At the DFT (PBE) level, the (001) surface of B1 ScN (6.7 Å film) (remark: doubtful: it includes the strain energy of another functional's geometry) shows a surface energy of 1.15 J/m2.
According to r2SCAN+SOC, the (110) surface of OsRhAl2 in Fm-3m (8.4 Å film) (remark: doubtful: it includes the strain energy of another functional's geometry) has a surface energy of 2.51 J/m2.
According to vdW-DF-cx, a 2D slab of InSbTe3 (remark: doubtful) has an ionization energy of 5.26 eV.
According to DFT (PBE), In substituting for Sn in SnGeSe4 in I-4 (1 in 5) has a substitution energy of 0.49 eV.
According to HSE06 hybrid DFT, Ba2ScTaS6 in R-3 has a calculated band gap of 1.48 eV.
At the DFT (PBE) level, WSiC2 in P6_3mc (remark: without LO-TO splitting) shows a top optical phonon of 761 cm-1.
At the r2SCAN meta-GGA level, Rb substituting for Cs in Cs2LiIrC6N6 in Fm-3m (1 in 4) (remark: doubtful: it includes the strain energy of another functional's geometry) shows a substitution energy of 0.35 eV.
According to DFT (PBE), ordered Ga0.5Al0.5Sb0.25As0.75 in Pm has a mean distance from Sb to its 4 nearest neighbours of 2.618 Å and a mean distance from As to its 4 nearest neighbours of 2.510 Å.
According to DFT (PBEsol), PdSe2 in Pa-3 (remark: doubtful: it includes the strain energy of another functional's geometry) has an energy of formation of -0.27 eV/atom.
At the r2SCAN meta-GGA level, the (101) surface of TiV4Si3 in I4/mcm (10.6 Å film) shows a density of states within about 0.2 eV of the Fermi level of 0.751 states/eV per atom.
According to DFT (PBEsol), the (110) surface of Fe3Ni2 in I4/mmm (5.3 Å film) has a net moment of 1.94 μB/atom.
At the DFT (PBEsol) level, Ta2TiVB4 in P2/m shows a density of states within about 0.4 eV of the Fermi level of 0.266 states/eV per atom.